Simulation summary

bare (111)-oriented silver surface, ordered monolayer of the carboxylic acid C13H26O2 (R-COOH → RCOO* + ½ H2, R = dodecyl), 4.63 molecules per square nanometre, with 1 in the computational cell
functional: rev-vdW-DF2
remark: this kind of calculation missed its lab check; such tilts were far too large
chain tilt with respect to the substrate normal: 37 degrees

bare (110)-oriented tungsten surface, ordered monolayer of the thiol C4H10S (R-SH → RS* + ½ H2, R = butyl), 3.54 molecules per square nanometre, with 1 in the computational cell
functional: rev-vdW-DF2
remark: this kind of calculation missed its lab check; such tilts were far too large
chain tilt with respect to the substrate normal: 60 degrees

bare (0001)-oriented ruthenium surface, ordered monolayer of the phosphonic acid C12H27O3P (R-PO(OH)2 → RPO3* + H2, R = dodecyl), 3.17 molecules per square nanometre, with 1 in the computational cell
functional: rev-vdW-DF2
remark: this kind of calculation missed its lab check; such tilts were far too large
chain tilt with respect to the substrate normal: 58 degrees

bare (110)-oriented molybdenum surface, ordered monolayer of the phosphonic acid C4H11O3P (R-PO(OH)2 → RPO3* + H2, R = butyl), 4.77 molecules per square nanometre, with 1 in the computational cell
functional: rev-vdW-DF2
remark: this kind of calculation missed its lab check; such tilts were far too large
chain tilt with respect to the substrate normal: 40 degrees

pristine m-WO$_3$(001), ordered monolayer of the amine C6H7N (R-NH2 → RNH2*, R = phenyl), 1.84 molecules per square nanometre, with 1 in the computational cell
functional: rev-vdW-DF2
remark: this kind of calculation missed its lab check; such tilts were far too large
chain tilt with respect to the substrate normal: 47 degrees

bare Cu$_2$O(111) surface, ordered monolayer of the carboxylic acid C11H5F17O2 (R-COOH → RCOO* + H*, R = 1H,1H,2H,2H-perfluorodecyl, H* on a surface anion), 1.61 molecules per square nanometre, with 1 in the computational cell
functional: rev-vdW-DF2
remark: this kind of calculation missed its lab check; such tilts were far too large; a non-stoichiometric surface may be more stable; protons moved, so the layer isn't quite the equation's product; includes a rearrangement of the surface; the reference surface relaxed to a lower form
chain tilt with respect to the substrate normal: 70 degrees

bare (100)-oriented copper surface, ordered monolayer of the phosphonic acid C10H6F17O3P (R-PO(OH)2 → RPO3* + H2, R = 1H,1H,2H,2H-perfluorodecyl), 2.25 molecules per square nanometre, with 1 in the computational cell
functional: rev-vdW-DF2
remark: this kind of calculation missed its lab check; such tilts were far too large
chain tilt with respect to the substrate normal: 56 degrees

pristine m-HfO$_2$($\bar{1}$11), ordered monolayer of the thiol C7H8S (R-SH → RS* + H*, R = benzyl, H* on a surface anion), 2.29 molecules per square nanometre, with 1 in the computational cell
functional: rev-vdW-DF2
remark: this kind of calculation missed its lab check; such tilts were far too large
chain tilt with respect to the substrate normal: 71 degrees

bare (0001)-oriented cobalt surface, ordered monolayer of the thiol C4H10S (R-SH → RS* + ½ H2, R = butyl), 4.76 molecules per square nanometre, with 1 in the computational cell
functional: rev-vdW-DF2
remark: this kind of calculation missed its lab check; such tilts were far too large
chain tilt with respect to the substrate normal: 43 degrees

pristine m-ZrO$_2$($\bar{1}$11), ordered monolayer of the sulfonic acid C18H38O3S (R-SO3H → RSO3* + H*, R = octadecyl, H* on a surface anion), 2.25 molecules per square nanometre, with 1 in the computational cell
functional: rev-vdW-DF2
remark: this kind of calculation missed its lab check; such tilts were far too large
chain tilt with respect to the substrate normal: 67 degrees

TiO$_2$ (anatase, (101) surface, no adsorbates), ordered monolayer of the phosphonic acid C11H25O4P (R-PO(OH)2 → RPO3H* + H*, R = 11-hydroxyundecyl, H* on a surface anion), 2.58 molecules per square nanometre, with 1 in the computational cell
functional: rev-vdW-DF2
remark: this kind of calculation missed its lab check; such tilts were far too large
chain tilt with respect to the substrate normal: 64 degrees

(0001)-oriented alpha-quartz SiO$_2$ substrate with 9.7 geminal surface hydroxyls per nm², ordered monolayer of the silanetriol C12H28O3Si (O-H* + R-Si(OH)3 → O-Si(OH)2R* + H2O, R = dodecyl), 4.87 molecules per square nanometre, with 1 in the computational cell
functional: rev-vdW-DF2
remark: this kind of calculation missed its lab check; such tilts were far too large; the silanes aren't cross-linked; includes a rearrangement of the surface
chain tilt with respect to the substrate normal: 36 degrees

bare (111)-oriented gold surface, ordered monolayer of the phosphonic acid C12H27O3P (R-PO(OH)2 → RPO3H* + ½ H2, R = dodecyl), 3.43 molecules per square nanometre, with 1 in the computational cell
functional: rev-vdW-DF2
remark: this kind of calculation missed its lab check; such tilts were far too large; without the herringbone reconstruction
chain tilt with respect to the substrate normal: 53 degrees

bare α-Al2O3(0001), ordered monolayer of the carboxylic acid C11H5F17O2 (R-COOH → RCOO* + H*, R = 1H,1H,2H,2H-perfluorodecyl, H* on a surface anion), 2.56 molecules per nm², 1 per cell
functional: rev-vdW-DF2
remark: this kind of calculation missed its lab check; such tilts were far too large
chain tilt with respect to the substrate normal: 55 degrees